Computed values

Formula & System & Theory & Remark & Result \\
\hline
beta-Ga$_2$O$_3$ & H in an interstitial position paired with a N atom occupying an O lattice site, net charge +1, electron spin 1/2, host O site with 3 bonds to Ga averaging 1.87 Å, symmetry close to C1 & PBEsol on HSE06 geometries & this charge is never the stable one & net spin magnetization summed over all Ga sites -0.01 electrons; net spin magnetization summed over all H sites 0.00 electrons; net spin magnetization summed over all N sites 0.80 electrons; net spin magnetization summed over all O sites 0.21 electrons \\
the gas-phase dissociative electron attachment e⁻ + Si(NMe2)2 → Si(NMe2)⁻ + NMe2 & - & CCSD(T)//ωB97X-D3(BJ) & not checked against measurements; a ground state's spin is unsure & thermodynamic energy threshold E$_{thr}$ at 0 K 3.45 eV \\